Computed values

HfTa2Te6 (C2/m); r2SCAN+rVV10; magnetization M: 0.07 μ_B/atom
Sr<sub>2</sub>PtAuN (P4/mmm); r2SCAN; wavelength at the reflectance minimum: 470 nm; reflectivity at the dip: 35 %